[r2SCAN+U+rVV10] (001) triclinic Cu17O18 surface in P-1: E_surf = 0.4 J m-2
[r2SCAN+U] (111) monoclinic MnSnSi2O6 surface in C2/c: E_surf = 0.6 J m-2
[r2SCAN+rVV10] (100) rock-salt ThN surface: E_surf = 1.5 J m-2
[r²SCAN] (100) tetragonal VNi12CuZn2 surface in P4/mmm: E_surf = 2.4 J m-2
[r²SCAN] (01-12) rhombohedral MoTeO6 surface in R-3: E_surf = 0.8 J m-2
[r²SCAN] (100) orthorhombic PbZrO3 surface in Pbam: E_surf = 1.1 J m-2
[r²SCAN] (101) orthorhombic Mn2Ni2Sn3 surface in Pnma: E_surf = 1.1 J m-2
[r²SCAN] CoZn3Ga in R-3m, (10-11) surface, no spin (remark: may be polar): E_surf = 1.4 J m-2
[r²SCAN] Y2Mo3N6 in P63/mcm, (0001) surface: E_surf = 1.7 J m-2
[r2SCAN+D4] V6MoSe11S3 in R3, (0001) surface: E_surf = 0.2 J m-2
[r²SCAN] (01-12) rhombohedral LiTaWO6 surface in R3: E_surf = 1.1 J m-2
[r²SCAN] MnFe6Co4Al in Pmm2, (001) surface: E_surf = 1.4 J m-2
[r2SCAN+rVV10] Rh2Pd6ZnIn7 in P4/mmm, (110) surface: E_surf = 1.3 J m-2
[r²SCAN] (0001) trigonal Hf9C6As4 surface in P-3m1: E_surf = 0.3 J m-2
[r²SCAN] (001) tetragonal Cu2RhSiTe4 surface in I-42m: E_surf = 0.2 J m-2
[GGA-PBEsol] Rb2MoO4 in Pnma, (013) surface: E_surf = 0.2 J m-2
[r2SCAN+U] Tl2Ba5Mn5(SO4)12 in P1, (1-11) surface (remark: may be polar): E_surf = 0.5 J m-2
[r²SCAN] TiCoGa4Ge in P4/mmm, (113) surface, no spin (remark: perhaps lowered by a distortion): E_surf = 0.8 J m-2
[r²SCAN] (111) orthorhombic Ta2Ga3As surface in Amm2: E_surf = 1.4 J m-2
[r2SCAN+rVV10] (112) tetragonal CsAuI3 perovskite surface: E_surf = 0.2 J m-2
[r2SCAN+rVV10] (001) triclinic P2O3 surface in P-1: E_surf = 0.1 J m-2
[r2SCAN+rVV10] (221) tetragonal Cu2PtGa surface in P4/mmm: E_surf = 1.7 J m-2
[r²SCAN] Ti2RuOs in Fm-3m, (331) surface: E_surf = 3.2 J m-2
[r²SCAN] (10-10) hexagonal Na3PtAg2Sn3 surface in P-62m: E_surf = 0.5 J m-2